Computed values

At the the study of adsorption in HSE06 (starting from r2SCAN's structures) level, the In3Ag5 (221) surface [#15] shows a sulfur adsorption energy calculated with the HSE06 hybrid functional of -0.489 eV. According to the study of adsorption in HSE06 (starting from r2SCAN's structures), the Al3Ir (10-10) surface [#194] has a sulfur adsorption energy calculated with the HSE06 hybrid functional of -1.62 eV. According to the study of adsorption in HSE06 (starting from r2SCAN's structures), the (102) surface of stannite Cu2CdSnS4 [I-42m] has a sulfur adsorption energy calculated with the HSE06 hybrid functional of 0.55 eV. At the the study of adsorption in HSE06 (starting from r2SCAN+rVV10's structures) level, the SnBeCu2Te4 (110) surface [#82] shows a sulfur adsorption energy calculated with the HSE06 hybrid functional of -0.02 eV. At the the study of adsorption in HSE06 (starting from r2SCAN's structures) level, the GaCuMg (001) surface [#38] (remark: on one of two sides that nearly tie) shows a sulfur adsorption energy calculated with the HSE06 hybrid functional of -1.664 eV. According to the study of adsorption in HSE06 (starting from r2SCAN's structures), the PtBaAs2 (010) surface [#63] (slab: large) has a sulfur adsorption energy calculated with the HSE06 hybrid functional of -0.079 eV. According to the study of adsorption in HSE06 (starting from r2SCAN's structures), the BeHg2Te3 (100) surface [#36] has a sulfur adsorption energy calculated with the HSE06 hybrid functional of 0.98 eV. At the the study of adsorption in HSE06 (starting from r2SCAN+rVV10's structures) level, the (11-20) surface of Tl3AsSe3 [R3m] shows a sulfur adsorption energy calculated with the HSE06 hybrid functional of 0.31 eV. According to the study of adsorption in HSE06 (starting from r2SCAN's structures), the (0001) surface of YCu3AgBe [R3m] has a sulfur adsorption energy calculated with the HSE06 hybrid functional of -3.237 eV. At the the study of adsorption in HSE06 (starting from r2SCAN+rVV10's structures) level, the (100) surface of Ca3AlSb3 [Pnma] shows a sulfur adsorption energy calculated with the HSE06 hybrid functional of -0.88 eV.